Computed values

r²SCAN+U predicts that Ag2NiPdO4 (P2/m) has a rms displacement at 298 K (Pd, a) of 0.061 Å, a rms displacement at 298 K (Pd, b) of 0.058 Å, a rms displacement at 298 K (Pd, c) of 0.083 Å, a rms displacement at 298 K (O, a) of 0.079 Å, a rms displacement at 298 K (O, b) of 0.078 Å and a rms displacement at 298 K (O, c) of 0.093 Å.
r2SCAN predicts that Fe2GeS4 (Pnma) has a rms displacement at 298 K (S, a) of 0.093 Å, a rms displacement at 298 K (S, b) of 0.095 Å and a rms displacement at 298 K (S, c) of 0.087 Å.
r2SCAN predicts that CuWO4 (P-1, triclinic) has a rms displacement at 298 K (O, a) of 0.100 Å, a rms displacement at 298 K (O, b) of 0.092 Å and a rms displacement at 298 K (O, c) of 0.088 Å.
r²SCAN+rVV10 predicts that Ba2MnS3 (Pnma, orthorhombic) has a rms displacement at 298 K (S, a) of 0.102 Å, a rms displacement at 298 K (S, b) of 0.098 Å and a rms displacement at 298 K (S, c) of 0.100 Å.
r2SCAN predicts that Ag2Ru2O7 (C2/m) has a rms displacement at 298 K (O, a) of 0.123 Å, a rms displacement at 298 K (O, b) of 0.179 Å and a rms displacement at 298 K (O, c) of 0.161 Å.
r²SCAN+U predicts that BaInCrF6 (P3m1, trigonal) has a rms displacement at 298 K (F, c) of 0.141 Å and a rms displacement at 298 K (F, perpendicular to c) of 0.133 Å.
r2SCAN predicts that LaOTeSe2 (P4/nmm, tetragonal) has a rms displacement at 298 K (Se, c) of 0.102 Å and a rms displacement at 298 K (Se, perpendicular to c) of 0.112 Å.
r2SCAN predicts that In2TeO6 (Pnnm) has a rms displacement at 298 K (O, a) of 0.089 Å, a rms displacement at 298 K (O, b) of 0.075 Å and a rms displacement at 298 K (O, c) of 0.083 Å.